According to r²SCAN+rVV10, the (100) orthorhombic KBa2BiO5 surface [Immm] (8.6 Å thick film) has a surface energy of 0.7 J/m².